Calculations on chlorine on the oxygen site in c-indium sesquioxide (charge state +1) with r²SCAN (remark: such values missed their lab check, which had only other elements) yield an initial-state In 3d core-level binding energy shift relative to the pristine crystal for an atom 2.4 Å from the defect center of 0.71 eV, an initial-state contribution to the In 3d XPS binding-energy shift from the pristine crystal, averaged over 2 atoms 2.5 Å from the defect centre of 0.76 eV and an initial-state In 3d core-level binding energy shift relative to the pristine crystal for an atom 2.6 Å from the defect center of 0.77 eV.
With r²SCAN, we obtain for In on Ga's site in InGaZnO4 (P2/m) (Ga and Zn ordered in rows, charge 0) (remark: such values missed their lab check, which had only other elements) an initial-state In 3d core-level binding energy shift relative to the pristine crystal for an atom 0.0 Å from the defect center of 0.11 eV, an initial-state Ga 2p core-level binding energy shift relative to the pristine crystal for an atom 3.1 Å from the defect center of -0.03 eV, an initial-state contribution to the Zn 2p XPS binding-energy shift from the pristine crystal, averaged over 2 atoms 3.2 Å from the defect centre of 0.00 eV, an initial-state contribution to the Ga 2p XPS binding-energy shift from the pristine crystal, averaged over 2 atoms 3.4 Å from the defect centre of -0.05 eV, an initial-state contribution to the Zn 2p XPS binding-energy shift from the pristine crystal, averaged over 4 atoms 3.4 Å from the defect centre of -0.02 eV and an initial-state In 3d core-level binding energy shift relative to the pristine crystal for an atom 3.7 Å from the defect center of 0.00 eV.